First-principles data

Crystal; Space group; Case; Theory; Remark; Result
an O vacancy near the interface of HfO2/SiO2 on Si0.5Ge0.5(001) strained to Si; -; 0.7 Å into the amorphous SiO2 from interface 1, the upper (001) face of Si0.5Ge0.5 against SiO2, total charge 0, reaction: Si-Si + H2O → Si-OH + H-Si; r²SCAN; "one path at one site in one model; only H's modes are counted; not checked against measurements"; "ΔE_ZPE‡ (forward, H) -0.139 eV; ZPE correction to the forward barrier (D) -0.098 eV; ZPE correction to the reverse activation energy (H) -0.071 eV; ZPE correction to the reverse activation energy (D) -0.050 eV; reaction ZPE change, products minus reactants, with ¹H -0.069 eV; ΔE_ZPE (reaction, D) -0.048 eV"
gallium nitride (GaN); -; Ca–Li complex (Ca_Ga–Li_i), charge 0, atom: N with 1 Li at 1.85 Å, 3 Ga at 1.93 to 1.94 Å and 1 Ca at 2.23 Å, 1.9 Å from the defect; PBEsol ΔSCF on r2SCAN geometries; such values missed their lab check; N 1s XPS chemical shift relative to the defect-free host -0.61 eV
hafnium silicate (HfSiO4); I41/amd, no. 141; Co replacing Hf (Co_Hf), charge -2, spin 3/2, about Cs symmetry, nucleus: Hf with 8 O at 2.04 to 2.33 Å, 3.5 Å from the atom with the most spin; PBEsol on HSE06 geometries; "hardly checked against measurements for such a metal; the isotropic part lacks core polarization"; "¹⁷⁷Hf Fermi contact hyperfine interaction -1.04 MHz; ¹⁷⁷Hf anisotropic hyperfine parameter b (A∥ = a + 2b) 0.09 MHz"
non-crystalline Al2O3 carrying 7.2 OH per nm² of surface; -; "surface O atom (bonded to 2 Al, and to Zr of the adsorbate; 0.7 Å below the adsorbate-free surface's top heavy atom) beside reacted Zr(NMe2)4 (turned into C8H25N4Zr (with H from the slab, on O)), adsorbate coverage of 0.45 per nm²"; HSE06 ΔSCF on r2SCAN+rVV10 geometries; "its lab check passed, but had no case like this; one small patch, and a learned potential made the glass; the surface is metastable, as it has a lower form; other products may be lower"; "BE(O 1s) relative to E_vac of the surface prior to adsorption (single-line experimental calibration) 535.38 eV; O 1s core-level shift with respect to the substrate line -0.61 eV"
gaseous ZnFBr; -; name: bromofluorozinc; binary-encounter-Bethe (BEB) theory on Hartree-Fock orbitals with an ωB97M-V threshold; this method missed its lab check; maximum of the total ionization cross section σ_ion(E) for electron collisions 7.29 Å²
In-Zn-O in the amorphous phase (In:Zn at. ratio 5:1); -; O atom (bonded to 3 In at 2.06 to 2.08 Å), quenched sample no. 6, free of defects; r2SCAN with semicore states; "such values missed their lab check; a learned potential made the glass"; ¹⁷O NMR quadrupolar coupling parameter C_Q 2.35 MHz
scission of surface-bound Ru(C2H5)Cl(CO)3 into surface-bound RuCl(CO)3 and C2H5 on the Al/Ru termination of RuAl(110); -; -; harmonic transition-state theory on RPBE//rev-vdW-DF2; -; log10 of the backward rate constant in site⁻¹ s⁻¹ at 300 °C and unit coverages -1.2
hydroxylated monoclinic HfO2(-111), 2.3 terminal and 2.3 bridging OH groups per square nanometre, after 3.1 OH-to-chlorine exchanges per square nanometre; -; one impact of a neutral 25 eV Ar atom, perpendicular incidence, aimed 0.1 Å off the highest Hf atom, path 1.87 Å from O (at the top) and 0.10 Å from Hf (1.0 Å below the top), substrate at 0 K, depths from the host's highest atom, positive downward, negative above; r2SCAN molecular dynamics; "the total energy wasn't well conserved; one trajectory, not a mean"; "total kinetic energy of the slab atoms after 1.2 fs 0.00 eV; total kinetic energy of the slab atoms after 7.1 fs 0.00 eV; total kinetic energy of the slab atoms after 13 fs 0.00 eV; total kinetic energy of the slab atoms after 18.9 fs 0.04 eV; total kinetic energy of the slab atoms after 25 fs 0.31 eV; total kinetic energy of the slab atoms after 32.8 fs 3.92 eV"
α-cristobalite SiO2(101) surface with 4.9 single silanol groups per nm²; -; "band of the Si-O stretch of OH bonded to Si (mixed with the bend of OH bonded to Si; motion of the slab's own bonds; 5 modes per cell) at the reacting site before the step O-H* + Si(nPr)Cl3 → O-SiCl3* + C3H8, lateral cell size 1.6 nm²"; rev-vdW-DF2; -; average interatomic distance in the bonds that stretch 1.644 Å
beta-gallium oxide; C2/m, no. 12; Au replacing Ga (Au_Ga), charge -2, on the Ga site with 6 O at 1.94 to 2.07 Å, atom: O with 2 Ga at 1.86 to 1.88 Å and 1 Au at 2.04 Å, 2.0 Å from the defect; PBEsol ΔSCF on r2SCAN geometries; such values missed their lab check; "O 1s binding energy shift with respect to the corresponding site in the pristine bulk -0.87 eV; O 1s core-level shift with respect to the site-averaged pristine bulk value -1.09 eV"
(2×1) Si(001) with H termination everywhere else; -; band of the O-H stretch of OH bonded to Si (one mode per cell) at the reacting site after the step H2O(g) → OH* + H* (at the two atoms of one dimer (bare Si and bare Ge)), lateral cell size 2.4 nm²; r2SCAN+rVV10; the product may have lower forms; "average interatomic distance in the bonds that stretch 0.961 Å; bond-parallel Cartesian force constant k∥ between the two bonded atoms 50.2 eV/Å²"
In-Zn-O in the amorphous phase (In:Zn at. ratio 1:1); -; "O atom (bonded to 3 In; 2.56 Å from the defect) at interstitial H (charge -1; as a hydroxyl; nearest metals Zn at 2.5 Å, In at 2.6 Å, In at 2.8 Å, Zn at 2.8 Å and In at 3.5 Å)"; LAK on r2SCAN geometries; "such values missed their lab check; a learned potential made the glass; it may ionize in a larger cell; metals trap two of the electrons, and in HSE06 such forms are almost never as stable as charge +1; includes a lasting rearrangement of the glass"; ¹⁷O NMR quadrupolar coupling parameter C_Q 5.54 MHz
yttrium at the coincidence-lattice interface of copper (111) with the aluminum-terminated (0001) face of α-phase Al2O3; -; substituting on the most open Cu site, one solute atom per 0.72 nm², matched at 13:4 surface cells, rotated by 13.9°, Al2O3 strained by -4.2% and -4.2%; r²SCAN; "not checked against measurements; an idealized interface, with no sites tried inside the Al2O3; the cell's two interfaces act on each other across the thin layer; a lower, rearranged form isn't counted; the solute relaxes over 1 Å off that site"; ΔE_seg (bulk Cu substitutional reference, negative = exothermic segregation) -3.45 eV
the reaction Mo(CH2CHCH2)Cp(CO)2* → Mo(cyclo[CCHCHCHCH])(CH2CHCH2)(CO)2* + H* on Mo(321) precovered with 1.8 (Cp) per nm²; -; 1.67 nm² cell; optB88-vdW//rev-vdW-DF2; "the same calculation in rev-vdW-DF2 missed its lab check on clean surfaces' barriers; the clean surface was searched harder than the layer"; difference in gas-referenced transition-state energy between the covered and clean surfaces (covered − clean) 0.45 eV
adsorbate-free Pt(111); -; "surface Pt atom (bonded to 9 Pt, and to O of the adsorbate; level with the adsorbate-free surface's top heavy atom) beside intact adsorbed EtOH, adsorbate coverage of 0.94 per nm²"; r2SCAN on r2SCAN+rVV10 geometries; -; "net Bader charge of the platinum atom in the ground state 0.10 e; net Bader charge of the core-ionized platinum atom, core-hole charge included 0.13 e"
copper (Cu); Fm-3m, no. 225; periodically ordered alloy containing 1 Te_Cu per 16 Cu lattice sites, neutral Cu15Te cell with Im-3m symmetry, [110] tension, lateral contraction and shears free to relax; r²SCAN; -; true tensile stress σ at ε = 10% 3.40 GPa
ZnO (space group P63mc) doped with 1.2×10²¹ cm⁻³ Mn (2.78% of the Zn sublattice); -; periodic dopants in charge state q = 0, undoped lattice parameters from r2SCAN, w/o SOC; r²SCAN; not checked against measurements; "supercell magnetic moment per dopant atom 5 μ_B; Mn local moment 4.43 μ_B; mag. moment on the atoms bonded to Mn 0.20 μ_B"
amorphous In-Ga oxide (In:Ga = 2:1); -; O atom (neighbours Ga at 1.85 Å (which has 4 O), In at 2.08 Å (4 O), In at 2.16 Å (6 O)), defect-free, quenched sample 6; r2SCAN ΔSCF; "not checked against measurements; a learned potential made the glass"; core-electron binding energy shift ΔCEBE of O 1s from the O mean in the defect-free film 0.21 eV
reaction Ru(cymene)(tmm)* → Ru(cymene)* + tmm* on Ru(0001) precovered with 7.5 CO per nm²; -; 1.59 nm² cell, cymene: p-cymene, tmm: trimethylenemethane; rev-vdW-DF2; "this method missed its lab check on clean surfaces' barriers; the path may rise further; only an estimate, as no saddle converged"; energy barrier for the surface reaction from the adsorbed initial state 0.92 eV
Ga-Zn-O in the amorphous phase (Ga:Zn at. ratio 1:1); -; "Ga atom (bonded to 4 O; 2.53 Å from the defect) at interstitial H (charge +1; as a hydroxyl; nearest metals Ga at 2.4 Å, Ga at 2.5 Å, Ga at 2.6 Å, Zn at 2.9 Å and Zn at 3.1 Å)"; r²SCAN; "not checked against measurements; a learned potential made the glass; includes a lasting rearrangement of the glass; without the cell's charged background, about 0.2 eV higher per unit of positive charge; with the core hole its sign may differ"; "initial-state ΔBE(Ga 1s) vs. the Ga mean in the defect-free film 0.33 eV; defect-induced initial-state shift in the Ga 1s binding energy of the same atom 0.10 eV"
m-zirconia; -; Ta–O complex (Ta_Zr–O_i), charge 0, spin 1/2, about C1 symmetry, nucleus: Zr with 8 O at 2.05 to 2.39 Å, 2.19 Å from the atom with the most spin; r2SCAN on HSE06 geometries; "this charge is never the stable one; the isotropic part lacks core polarization; in a test radical the isotropic part was over 25% off the all-electron value"; axial hyperfine parameter b of ⁹¹Zr (defined by A∥ = a + 2b) 0.47 MHz
attack of HF in water that breaks the Si-Si bond of Si(OH)3-Si(SiH3)2GeH3 (a model cluster for SiGe); -; associative attack at 1 molar etchant, with 3 more water molecules included explicitly; ωB97M-V/SMD//B3LYP-D4; this method missed its lab check; "electronic energy of the pre-reaction complex with respect to the separated reactants -42.9 kJ/mol; electronic energy change from the separated reactants to the first transition state (forming the Si-F bond) -15.2 kJ/mol; electronic energy of the first intermediate (adduct) relative to the separated reactants -33.9 kJ/mol; E_elec of the Si–Si cleavage transition state TS2 relative to the sum of the isolated reactant energies -13.7 kJ/mol; Eel(INT2, bond cleaved, new group on the center) − Eel(separated reactants) -32.3 kJ/mol; TS3 electronic energy (H transfer, vs. free reactants) -24.5 kJ/mol"
cyclo[CH2CH2CHCHCH]/θ-CuAl2(101), Al/Cu termination; -; -; rev-vdW-DF2; this method missed its lab check; formation energy (reference species: CH4(g), H2(g)) 4.68 eV
substrate-free ZrO2 film 6 cation layers thick, cut parallel to the (-111) plane of the monoclinic P21/c crystal; -; magnesium doping in the second cation plane, 1 Mg in place of Zr plus 1 O vacancy per 44 Å², bare surfaces; PBEsol on r2SCAN+rVV10 geometries; "the same calculation in r2SCAN+rVV10 missed its lab check; includes a move of the O vacancy to the surface"; E_seg (vs. film center, < 0 favorable) -0.670 eV per Mg
reaction TiCp2* → Ti(cyclo[CCHCHCHCH])(Cp)* + H* on Si/Ti-terminated C54-TiSi2(131) (axes a < b < c); -; -; harmonic transition-state theory on optB88-vdW//rev-vdW-DF2; "the same calculation in rev-vdW-DF2 missed its lab check on barriers; an adsorbate's ring lies on the surface, and has nearly left its metal"; "log10(kf/s⁻¹) at 200 °C 4.3; log10(kf/s⁻¹) at 300 °C 5.8; log10(kf/s⁻¹) at 400 °C 6.8; log10 of the backward rate constant in site⁻¹ s⁻¹ at 300 °C and unit coverages 4.8"
2H-tungsten diselenide; P63/mmc, no. 194; Nb–O complex (Nb_W–O_Se), 2H polytype, at the measured lattice, charge -1, Cs symmetry, local vibrational mode: the 3rd highest of 5; HSE06; -; mode frequency (harmonic) 484 cm⁻¹
In-Ga-O in the amorphous phase (In:Ga at. ratio 1:5); -; "O atom (bonded to 1 In and 2 Ga; 3.77 Å from the defect) at interstitial H (charge -1; as a hydroxyl; nearest metals Ga at 2.6 Å, Ga at 2.7 Å, Ga at 2.8 Å, Ga at 2.9 Å and Ga at 3.0 Å)"; LAK on r2SCAN geometries; "such values missed their lab check; a learned potential made the glass; metals trap two of the electrons, and in HSE06 such forms are almost never as stable as charge +1; includes a lasting rearrangement of the glass"; ¹⁷O NMR quadrupolar coupling parameter C_Q -4.66 MHz
orthorhombic Hf0.5Zr0.5O2 slab between the (111) surfaces of two TiN electrodes, with a further 5.6 O atoms per square nanometre; -; "O atom (bonded to 1 Mg at 2.09 Å, 2 Zr at 2.12 to 2.22 Å and 1 Hf at 2.12 Å; bonded to the added Mg; 3.8 Å into the orthorhombic Hf0.5Zr0.5O2 from the electrode's outer plane that the polarization points towards) at Mg on Hf's site (3.0 Å into the orthorhombic Hf0.5Zr0.5O2 from the electrode's outer plane that the polarization points towards) in a stack"; r2SCAN ΔSCF; "atoms' shifts narrowly missed their lab check; one small model of the interface; the oxide has a head-to-head domain wall; the shift's zero is unsure by a few tenths of an eV"; O 1s binding-energy shift relative to the defect-free orthorhombic Hf0.5Zr0.5O2 mean line, 3–5.5 Å from the metal interface -0.08 eV
(110) face of GaAs whose topmost Ga atoms each carry one OH and whose topmost As atoms each carry one H; -; band of the antisymmetric C-H stretch of CH3 bonded to Si (6 modes per cell) at the reacting site after the step O-H* + SiMe3(NMe2) → O-SiMe3* + HNMe2, lateral cell size 1.4 nm²; rev-vdW-DF2; the product may have lower forms; intensity-weighted band centre (harmonic) 3000 cm⁻¹
O interstitial near the amorphous ZrO2/amorphous Al2O3 interface; -; 2.6 Å deep in the a-Al2O3 layer measured from interface 2, with bonds to 2 Al and 1 O when charged +2, and to 3 Al when charged -2; r²SCAN; "one site in one model; shallow levels aren't counted; the defect moves or rebonds away from this site; its depth differs with its charge"; "stable defect charge at EF − EV = 0, with EV that of a-ZrO2 1 e; q at EF = E_CBM of amorphous ZrO2 -2 e"
bixbyite In2O3; Ia-3; Si on In's site next to interstitial O, charge +1, C1 symmetry, local vibrational mode: the 4th highest of 5 found about its light atoms; r²SCAN; -; "modal KE fraction (O neighbour, 1.76 Å from defect Si) 0.38; proportion of the vibrational mode's kinetic energy localised on the silicon of the defect 0.18; proportion of the vibrational mode's kinetic energy localised on the oxygen of the defect 0.12; normalised kinetic energy distribution (KED) weight in the mode for a neighbouring O atom 1.47 Å away from the defect's O 0.10; modal KE fraction (O neighbour, 1.72 Å from defect Si) 0.04; modal KE fraction (O neighbour, 1.93 Å from defect Si) 0.04"
bare Rh(111) substrate; -; ordered monolayer of the carboxylic acid C7HF5O2 (R-COOH → RCOO* + ½ H2, R = pentafluorophenyl), molecular coverage 3.22 nm⁻², 2 per periodic cell; BEEF-vdW on rev-vdW-DF2 geometries; "this kind of calculation missed its lab check; such changes were mostly too negative"; work function change upon coating 0.19 eV